DFT results

Calculations on Mg diffusion along the Σ5 (001) twist grain boundary in fcc Cu with RPBE (remark: the same calculation in r2SCAN missed its lab check; may depend on the cell's width) yield a migration barrier of the pair of substitutional Mg and a vacancy on Cu sites (along [310]) of 0.52 eV and a migration barrier of the pair of substitutional Mg and a vacancy on Cu sites (along [-130]) of 0.71 eV.